Simulation summary

## ZrTi2Se6 [C2/m]
rVV10 results
softest optical mode frequency at q = 0 (negative if unstable): -47.77 cm⁻¹

## BiSb3Te6 [Pm], 2D form, layer count 2
r2SCAN+D3(BJ) results
conduction-band effective mass: 0.10 m0

## cubic ReO3, Se incorporated on the O sublattice (Se_O), site fraction 1/24
DFT-PBEsol results
density of states N(E) averaged over approximately EF ± 0.4 eV: 0.277 states/eV per atom

## TaWV2S8 [P3m1]
rev-vdW-DF2 results
lattice parameter along the a axis: 3.207 angstrom
lattice constant c: 24.20 angstrom

## Hf4MoPd [P4/mmm]
DFT-PBEsol results
density of states N(E) averaged over approximately EF ± 0.2 eV: 1.199 states/eV per atom
modulus of rigidity (Hill average): 40.08 GPa
Young's modulus (Voigt–Reuss–Hill average): 110.0 GPa
C11: 215.8 GPa
C12: 114.7 GPa
C13: 111.4 GPa

## Mg2LaY2 [Cmcm], (0 0 1) surface, film thickness 5.5 Å
vdW-DF-C09 results
density of states N(E) averaged over approximately EF ± 0.2 eV: 1.280 states/eV per atom

## Hf3Se4Te2 [P3m1], neutral missing Se atom (v_Se) (site 1 of 4), 36 atoms per supercell, pure elements as reference
HSE06+D3(BJ) results
remark: doubtful: it includes the strain energy of another functional's geometry
ΔEf: 4.82 eV

## 2H-TaSe2 [P63/mmc], Sb substituting for Ta, 1 in 8
r2SCAN+D3(BJ) results
lattice parameter along the a axis: 3.504 angstrom
lattice constant c: 12.98 angstrom
average of the 6 shortest interatomic distances from the doping site: 2.753 angstrom
volume change per atom: 3.328 %